r2SCAN+D3(BJ) predicts that K4H2ClBr (P2/m) has a static permittivity of 5.9. r²SCAN predicts that HfO6Zr2 (P-31m) has a static permittivity of 34.9.